First-principles data

Calculations on the Mg-Pd-Zn compound MgPdZn11 in C2/m with r²SCAN yield a mean Bader charge (Mg) of 1.61 e, a mean Bader charge (Pd) of -0.90 e and a mean Bader charge (Zn) of -0.06 e. Calculations on C5H3Cl2NS5 in P-1 with r2SCAN+rVV10 yield a calculated band gap of 2.69 eV. With r²SCAN, we obtain for the gold tin arsenide Au3Sn4As in Cmmm a shear modulus of 23.2 GPa, a Young's modulus of 63.1 GPa, a Poisson ratio of 0.36, a density of 10.2 g/cm³, a hydrostatic bulk modulus of 75.6 GPa and a universal anisotropy index of 4.0. With r2SCAN+U, we obtain for Cu2Sc2Ge4O13 in P2_1/m a nearest neighbours (Ge–O) of 1.72 Å, a nearest neighbours (Cu–O) of 1.93 Å and a nearest neighbours (Sc–O) of 2.07 Å. With r²SCAN, we obtain for the Ca-La-Ni compound CaLa12Ni6 in Im-3 a hydrostatic bulk modulus of 32.1 GPa. Calculations on Na2Cu2ThS4 in C2/m with HSE yield a calculated least direct gap of 1.84 eV, a calculated band gap with spin-orbit coupling of 1.84 eV and a calculated least direct gap with spin-orbit coupling of 1.84 eV. With r²SCAN, we obtain for the lanthanum platinum silicide La2Pt3Si in Pmm2 an electrons per atom (filled shells, La 5d) of 2.0, a band centre from the Fermi level (filled shells, La 5d) of -3.01 eV, an electrons per atom (filled shells, La 4f) of 0.2, a band centre from the Fermi level (filled shells, La 4f) of -2.35 eV, an electrons per atom (filled shells, Pt 5d) of 9.0 and a band centre from the Fermi level (filled shells, Pt 5d) of -3.48 eV. With r²SCAN, we obtain for the palladium silver phosphide Pd5AgP2 in Immm a resistivity times mean free path along worst axis of 18.9 ×10⁻¹⁶ Ω m². Calculations on Mg(H2PO4)2·2H2O in P2_1/c with r2SCAN+rVV10 shifted to the HSE06 gap yield a refractive index at long wavelengths of 1.54, an electronic permittivity of 2.36, a refractive index at 589 nm of 1.54, a birefringence at long wavelengths of 0.042, a birefringence at 589 nm of 0.042 and a Abbe number of 94. Calculations on the lanthanum indium selenide La2InSe in Cmcm with r2SCAN+rVV10 yield a plasma frequency of 2.61 eV, a rms Fermi velocity of 3.56 ×10⁵ m/s, a resistivity times mean free path of 27.7 ×10⁻¹⁶ Ω m², a lowest plasma frequency of 2.02 eV, a highest plasma frequency of 3.35 eV and a resistivity times mean free path along best axis of 18.0 ×10⁻¹⁶ Ω m². Calculations on the Mg-Nb-Ni compound MgNbNi2 in P4/mmm with r²SCAN yield a quadrupole coupling size (Nb) of 16.1 MHz, a highest NQR line (Nb) of 2.68 MHz, a field gradient Vzz (Ni) of -0.16 ×10²¹ V/m², a field gradient's asymmetry (Ni) of 0.00, a quadrupole coupling size (Ni) of 0.646 MHz and a highest NQR line (Ni) of 0.323 MHz. Calculations on TiAg2Zn4 in Cmmm with r²SCAN yield a width of hyperbolic range of 0.00 eV and a mean interband ε2 from 800 to 2500 nm of 39. Calculations on LaYSb2O8 in I-4 with r²SCAN yield an electrons per atom (filled shells, Sb 5s) of 0.7, a band centre from the valence band top (filled shells, Sb 5s) of -6.96 eV, an electrons per atom (filled shells, Sb 5p) of 1.1, a band centre from the valence band top (filled shells, Sb 5p) of -3.74 eV, an electrons per atom (filled shells, O 2p) of 4.9 and a band centre from the valence band top (filled shells, O 2p) of -1.80 eV. With r2SCAN+rVV10, we obtain for KAuCl4 in P21/c an electron density of states mass of 1.1 m_e, an effective density of conduction states at 300 K of 2.8e+19 per cm³, a distance to the next conduction band of 0.26 eV, a hole mass of 4.2 m_e, a hole density of states mass of 4.7 m_e and an effective density of valence states at 300 K of 2.5e+20 per cm³. With r2SCAN+U, we obtain for the rubidium cobalt fluoride RbCoF3 in Cmcm a mean Bader charge (Rb) of 0.91 e, a mean Bader charge (Co) of 1.53 e and a mean Bader charge (F) of -0.81 e. Calculations on the lanthanum rhodium germanide La5RhGe2 in Pbam with r²SCAN yield an elastic constant (C11) of 70.6 GPa, an elastic constant (C12) of 29.6 GPa, an elastic constant (C13) of 48.6 GPa, an elastic constant (C22) of 70.3 GPa, an elastic constant (C23) of 52.6 GPa and an elastic constant (C33) of 99.6 GPa. With r²SCAN, we obtain for the Y-Cu-Zn compound YCu2Zn3 in P6/mmm a states at the Fermi level of 0.44 per eV per atom. Calculations on the barium titanium oxide Ba2Ti7O16 in R-3 with r²SCAN yield an electrons per atom (filled shells, Ba 5p) of 5.8, a band centre from the valence band top (filled shells, Ba 5p) of -9.91 eV, an electrons per atom (filled shells, Ti 3d) of 1.9, a band centre from the valence band top (filled shells, Ti 3d) of -2.93 eV, an electrons per atom (filled shells, O 2p) of 4.9 and a band centre from the valence band top (filled shells, O 2p) of -2.25 eV. Calculations on Na3TmSi2O7 in P6_3 with r²SCAN yield an electron effective mass of 0.52 m_e. Calculations on the V-W compound VW in P4/nmm with r²SCAN yield a mean Bader charge (V) of 0.52 e and a mean Bader charge (W) of -0.52 e. With r2SCAN+rVV10, we obtain for C11H15NO in P-1 an electrons per atom (filled shells, C 2p) of 2.9, a band centre from the valence band top (filled shells, C 2p) of -4.31 eV, an electrons per atom (filled shells, H 1s) of 0.7, a band centre from the valence band top (filled shells, H 1s) of -5.11 eV, an electrons per atom (filled shells, O 2p) of 4.7 and a band centre from the valence band top (filled shells, O 2p) of -2.61 eV. With r²SCAN, we obtain for the lutetium titanium silicide LuTiSi in P4/nmm a field gradient Vzz (Lu) of -9.64 ×10²¹ V/m², a field gradient's asymmetry (Lu) of 0.00, a quadrupole coupling size (Lu) of 814 MHz, a highest NQR line (Lu) of 174 MHz, a field gradient Vzz (Ti) of -0.78 ×10²¹ V/m² and a field gradient's asymmetry (Ti) of 0.00. Calculations on IrPd2Zn8 in Immm with r²SCAN yield a nearest neighbours (Ir–Zn) of 2.56 Å, a nearest neighbours (Pd–Zn) of 2.57 Å and a nearest neighbours (Zn–Zn) of 2.63 Å. With r²SCAN, we obtain for the Mg-Ti-Pd compound Mg2TiPd8 in C2/m an electrons per atom (filled shells, Ti 3d) of 2.6, a band centre from the Fermi level (filled shells, Ti 3d) of -2.61 eV, an electrons per atom (filled shells, Pd 4d) of 9.4 and a band centre from the Fermi level (filled shells, Pd 4d) of -2.91 eV.